DFT results

I41/amd Sn(100) on Pm-3m YPd3(111) by r2SCAN+rVV10 -> work of separation 2.42 J/m², shortest distance across 2.64 Å, contact potential -0.00719 eV
sodium(110) [Im-3m] grown on zirconium silicon sulfide (001) [P4/nmm] by r2SCAN+rVV10 -> work of separation 0.904 J/m², shortest distance across 2.85 Å, contact potential -1.89 eV
Im-3m Cs(100) on P4/nmm LaCuOS(001) by r2SCAN+rVV10 (remark: this method failed a lab check: work of separation) -> work of separation 0.845 J/m²
LiAlSi(110) [F-43m] grown on Ba₂NF(10-14) [R-3m] by r2SCAN+rVV10 -> work of separation 0.994 J/m², shortest distance across 1.86 Å, interface dipole 2.79 eV
lithium(100) [Im-3m] grown on Nb₅N₆(10-10) [P6₃/mcm] by r2SCAN+rVV10 -> work of separation 2.79 J/m², shortest distance across 1.93 Å, contact potential -0.778 eV
P63/mmc MgMoN2(10-10) on Pnnm InS(101) by r2SCAN+rVV10 -> work of separation 1.23 J/m², shortest distance across 2.54 Å, interface dipole -0.390 eV
potassium(100) [Im-3m] grown on Ba₃GeO(010) [Pnma] by r2SCAN+rVV10 (remark: this method failed a lab check: work of separation) -> work of separation 0.499 J/m²
potassium iodide (100) [Fm-3m] grown on bismuth vanadate (010) [C2/c] by r2SCAN+rVV10 -> work of separation 0.519 J/m², shortest distance across 2.77 Å, interface dipole -1.03 eV